{"formula": "YSc2InN4", "sg": "Cmme", "xc": "PW91", "remark": "doubtful: it includes the strain energy of another functional's geometry", "configurational energy (I4/mmm ordering taken as zero) [meV/atom]": -27.78}
{"formula": "Ta3NbC4", "sg": "P2/c", "xc": "LDA", "remark": "doubtful: it includes the strain energy of another functional's geometry", "configurational energy (I4/mmm ordering taken as zero) [meV/atom]": -0.644}
{"formula": "Sc3AlN4", "sg": "Pmmm", "xc": "RPBE", "remark": "doubtful: it includes the strain energy of another functional's geometry", "configurational energy (I4/mmm ordering taken as zero) [meV/atom]": -15.70}
{"formula": "Pb3S2Te", "sg": "Cmmm", "xc": "LDA", "configurational energy (I4/mmm ordering taken as zero) [meV/atom]": 6.249}
{"formula": "CoNi2Si6", "sg": "Cmmm", "xc": "revPBE", "remark": "doubtful: it includes the strain energy of another functional's geometry", "configurational energy (I4/mmm ordering taken as zero) [meV/atom]": -2.286}
{"formula": "Pb3STe2", "sg": "Cmmm", "xc": "optB86b-vdW", "remark": "doubtful: it includes the strain energy of another functional's geometry", "configurational energy (I4/mmm ordering taken as zero) [meV/atom]": 14.18}
{"formula": "Zr2Ag", "sg": "Cmcm", "xc": "EAM (force field)", "remark": "doubtful: it relaxed to a cell whose proportions differ from the given one's by over 8%", "configurational energy (I4/mmm ordering taken as zero) [meV/atom]": -0.324}
{"formula": "Zr2NbN3", "sg": "Cmmm", "xc": "TPSS", "remark": "doubtful: it includes the strain energy of another functional's geometry", "configurational energy (I4/mmm ordering taken as zero) [meV/atom]": 5.529}
{"formula": "PtPd2", "sg": "Cmmm", "xc": "EAM (force field)", "configurational energy (I4/mmm ordering taken as zero) [meV/atom]": 17.55}
{"formula": "Co2NiSi6", "sg": "Cmmm", "xc": "r2SCAN", "remark": "doubtful: it includes the strain energy of another functional's geometry", "configurational energy (I4/mmm ordering taken as zero) [meV/atom]": -3.320}
{"formula": "SnCd2F6", "sg": "Cmmm", "xc": "r2SCAN+rVV10", "remark": "doubtful: it includes the strain energy of another functional's geometry", "configurational energy (I4/mmm ordering taken as zero) [meV/atom]": -1.509}
{"formula": "HfZr2TiN4", "sg": "Cmme", "xc": "LDA", "remark": "doubtful: it includes the strain energy of another functional's geometry", "configurational energy (I4/mmm ordering taken as zero) [meV/atom]": -8.950}
{"formula": "Hf2Ag", "sg": "Cmcm", "xc": "PBEsol", "remark": "doubtful: it includes the strain energy of another functional's geometry", "configurational energy (I4/mmm ordering taken as zero) [meV/atom]": 185.5}
{"formula": "Sn3SSe2", "sg": "Cmcm", "xc": "PBEsol", "configurational energy (I4/mmm ordering taken as zero) [meV/atom]": -0.629}